Computed values

We ran DFT (r2SCAN) on a (0001)-oriented surface of ZrTiB4 in P6/mmm, no. 191 and found that its surface formation energy is 4.00 J m⁻².

When a (0001)-oriented surface of CuScTe2 in P3m1, no. 156 is calculated with DFT (r2SCAN) (remark: may be polar), the surface formation energy is 0.19 J m⁻².

When a (010)-oriented surface of Nb2CH2 in Fdd2, no. 43 is calculated with DFT (r2SCAN), the surface formation energy is 1.43 J m⁻².

When the (100) surface of Sc3Ga2Al6Ge in C2/m is calculated with DFT (r2SCAN), the surface formation energy is 1.10 J m⁻².

When GaSi2PO2N4 in P1, no. 1 is calculated with DFT (r2SCAN), the cell volume per atom is 11.9 Å³/atom.

We ran r²SCAN+rVV10, an upper bound on Ge5P12Se5 in P2_1/m, no. 11 and found that its energy gain from the polar distortion is 0.0 meV/atom and its polarisation switching energy barrier E_b is 0.0 meV/atom.

We ran DFT (r2SCAN) on La2Ni2I in C2, no. 5 and found that its electrical resistivity of a square nanowire 8 nm wide at 300 K (r2SCAN) is 116.9 μΩ-cm.

When LuGaO3 in R-3, no. 148 is calculated with DFT (r2SCAN), the density ρ is 8.44 g/cm^3, the decomposition energy ΔE_d (compound minus competing phases) is 121 meV/atom and the cohesive energy of the solid is 6.02 eV atom⁻¹. Measurements on LuGaO3 (phase not stated) find a density of 8.8 g/cm³.